Computed values

At the LDA level, ScB₂As₃ (P-3m1) shows a formation energy per atom of 0.08 eV atom⁻¹.

According to PBE, sphalerite (ZnS) has a formation energy per atom of -0.80 eV atom⁻¹. In experiments on it, the formation enthalpy is -202.9 kJ/mol, or -1.051 eV/atom (sphalerite, 298 K).

At the PBE level, ScCu₂GaO₄ (scandium copper gallium oxide) (P-3m1) shows a formation energy per atom of -1.81 eV atom⁻¹.

According to PBE, fluorite-type PtGa2 (Fm-3m) has a formation energy per atom of -0.59 eV atom⁻¹.

At the r2SCAN+rVV10 level, Ba2OS (R-3m) (remark: doubtful: it includes the strain energy of another functional's geometry) shows a formation energy per atom of -2.60 eV atom⁻¹.

According to PBEsol, Tl2PbSe3 (C2/m) has a formation energy per atom of -0.33 eV atom⁻¹.

According to r2SCAN, NbAg (P4/mmm) has a formation energy per atom of 0.29 eV atom⁻¹.

According to PBEsol, WC-type MoN (P-6m2) has a formation energy per atom of -0.55 eV atom⁻¹. In the lab, MoN (phase not stated) shows a formation enthalpy of -0.363 eV/atom.